DFT results

gaseous Co(acac)(cod), acac: acetylacetonato, cod: 1,5-cyclooctadiene / ωB97M-V//PBE0-D3(BJ) (remark: a ground state's spin is unsure) / energy of the singlet relative to the triplet: 9.7 kJ/mol
gaseous Co(acac)(C4H6), C4H6: butadiene, acac: acetylacetonato / ωB97M-V//PBE0-D3(BJ) (remark: spin-contaminated; a ground state's spin is unsure) / energy of the singlet relative to the triplet: 47.1 kJ/mol